Simulation summary

gas-phase dissociative ionization e⁻ + NHMe → CH3⁺ + NH + 2 e⁻, parent molecule: methylaminyl radical / ωB97M-V//ωB97X-D3(BJ) (remark: not checked against measurements) / thermodynamic threshold energy at 0 K: 13.09 eV
F adsorbed on Al/Ir-terminated IrAl(110), F adlayer at 9.8 at./nm² (5 at./cell), energetically preferred site of the most weakly held atom, rest of the layer still on the surface / rev-vdW-DF2 (remark: the layer reconstructs the surface, and other reconstructions may be lower) / h_F above the clean-surface top atomic plane: 1.48 Å / distance from the fluorine atom to its nearest aluminum neighbor: 1.78 Å / distance from F to its nearest F neighbor in the adlayer: 2.65 Å / partial charge on F from Bader analysis: -0.79 e
amorphous In-Ga-Zn oxide (In:Ga:Zn = 1:3:2), O atom (bonded to 1 In, 1 Ga and 2 Zn at 1.93 to 2.26 Å), defect-free, quenched sample 2 / HSE06 on r2SCAN geometries (remark: such values missed their lab check; a learned potential made the glass) / C_Q(¹⁷O): -3.41 MHz
amorphous InGaZnO4, O atom (bonded to 1 In and 2 Ga at 1.81 to 2.06 Å), defect-free, quenched sample 4 / HSE06 on r2SCAN geometries (remark: such values missed their lab check; a learned potential made the glass) / C_Q(¹⁷O): 5.43 MHz
surface decomposition of CH₃CCHC* to CH₂CCHC* + H* on the Al termination of θ-CuAl₂(001) / rev-vdW-DF2 / r(C···H) of the scissile bond in the transition structure: 1.77 Å / magnitude of the imaginary vibrational wavenumber at the saddle point, slab kept rigid: 716 1/cm / net Bader charge of the adsorbate at the transition state: -3.11 e / zero-point energy correction to the forward activation energy: -0.17 eV
gas-phase dissociation AuMe3(PMe3)⁺ → AuMe3 + PMe3⁺ / ωB97M-V//ωB97X-D3(BJ) (remark: not checked against measurements) / fragmentation energy at 0 K: 2.12 eV
the reaction Al(Me-amd)Cl2* → Al(Me-amd)Cl* + Cl* on Al/Co-terminated CoAl(110), Me-amd: N,N'-dimethylacetamidinate / optB88-vdW//rev-vdW-DF2 (remark: this method puts whole depositions too far uphill) / ΔrE for separately adsorbed species: -0.15 eV
Cu [Fm-3m, no. 225], kink in a step parallel to the [1-10] direction on the (110) facet, from the unreconstructed (15 17 -3) vicinal surface, kink spacing 7.6 Å, terrace width 9.5 Å / r2SCAN+rVV10 on rescaled PBEsol geometries (remark: this method missed its lab check; not converged with the slab's thickness or the k-mesh) / kink energy: 170 meV / estimated mean separation of thermally excited kinks (25 °C, independent-kink approximation): 93 nm / estimated mean separation of thermally excited kinks (200 °C, independent-kink approximation): 8.3 nm / estimated mean separation of thermally excited kinks (400 °C, independent-kink approximation): 2.6 nm
Cl on O's site in amorphous In2O3, at an O site originally bonded to In at 2.09 Å, In at 2.14 Å, In at 2.17 Å, Fermi level at the conduction band minimum, against ½Cl2 and ½O2 / HSE06 hybrid DFT (remark: a learned potential made the glass; not checked against measurements; one site in one model) / formation energy at charge +1: 0.45 eV
gaseous SbBr, name: antimony monobromide / ωB97X-D3(BJ) / vibrational zero-point energy: 0.017 eV / harmonic frequency: 276 1/cm
gaseous SbBr2, name: antimony dibromide / r2SCAN-D4//ωB97X-D3(BJ) (remark: not checked against measurements) / vertical ionization potential: 8.12 eV / adiabatic ionisation energy: 8.10 eV / EA (vertical): 1.60 eV
clean Co(0001), reaction [C2H5O]* + Ru(EtCp)2 → EtCp* + [C2H5O]Ru(EtCp) (Ru(EtCp)2 = bis(ethylcyclopentadienyl)ruthenium) at a full inhibitor layer of ethanol (bound by EtOH → C2H5O* + ½ H2; 5.4 per nm²), less one molecule per cell,, cell footprint 1.47 nm², gas pressure set to 10 Pa / transition-state theory on r2SCAN+rVV10 (remark: not checked against measurements; a lower path may exist; from a constrained structure, not a true saddle; the reference layer relaxed to a lower form; with estimated vibrations) / log10 of the attempt frequency for reaction from the adsorbed state in s⁻¹ at 250 °C: 13.1 / log k (base 10, k in s⁻¹) for the surface reaction from the adsorbed state at 250 °C: -23.6
(110) slab in vacuum with 10 cation layers cleaved from bulk rock-salt MgO (space group Fm-3m), bare slab subjected to a biaxial strain of -2% / one-shot HSE06 on r2SCAN+rVV10 orbitals and geometries (remark: not checked against measurements; the k-mesh can miss a band edge) / ionization energy averaged over both surfaces: 5.58 eV / χ (mean of both faces): 2.02 eV / calculated band gap (counting any surface states): 3.56 eV
pristine (100) surface of TiN, reaction MoCl5 → MoCl5* (between the inhibitors) at a full inhibitor layer of benzotriazole (bound by benzotriazole → C6H4N3* + ½ H2; 5.0 per nm²), less one molecule per cell,, cell footprint 1.78 nm², gas pressure set to 10 Pa / transition-state theory on r2SCAN+rVV10 (remark: not checked against measurements; from a constrained structure, not a true saddle; its electronic state is in doubt; the adsorbed precursor is ionized, so this holds only at about one per cell; the top may be a constrained point on the way into the layer; with estimated vibrations) / Arrhenius activation energy at 400 °C, relative to the adsorbed state: 1.37 eV / log10 of the attempt frequency for reaction from the adsorbed state in s⁻¹ at 400 °C: 12.2 / log k (base 10, k in s⁻¹) for the surface reaction from the adsorbed state at 400 °C: 1.9 / log10 of the forward turnover frequency in s⁻¹ at 400 °C, neglecting the reverse reaction: -3.2
free-standing ZrO₂ slab (parent phase: antipolar orthorhombic Pbca, orientation: (211), cation layers: 2), pristine surface, indexed using lattice parameters 10.1, 5.3 and 5.1 Å / r2SCAN+rVV10 (remark: this method missed its lab check; it may have no barrier to the lower form; only metastable) / percent change in the distance between cation planes 1 and 2 with respect to the bulk (counting inward from each surface and averaging the two): 0.5 %
the reaction Zn(C2H5)* + RhF6* → Zn(C2H5)F* + RhF5* on Rh(111) / harmonic transition-state theory on RPBE//rev-vdW-DF2 (remark: the saddle is only one stage's, and another may be higher; a lower minimum than the products' lies just after the saddle; DFT didn't follow the whole path) / log10 kb (s⁻¹ per site, unit coverages) at 300 °C: 4.1